Compound; System; Functional; Remark; Stable charge across the gap of Si0.75Ge0.25 [e]
Si dangling bond (backed by two Si and one Ge) with added F near the interface of HfO2/SiO2 on Si0.75Ge0.25(001) strained to Si; 0.5 Å into the Si0.75Ge0.25 from interface 1, the upper (001) face of Si0.75Ge0.25 against SiO2; HSE; "one site in one model; shallow levels aren't counted; a lower structure may be missing"; 0.00